Computed values

Q: What does HSE06 hybrid DFT give for monoclinic Ag2B2Se3S in C2?
A: The energy of formation is -0.19 eV per atom.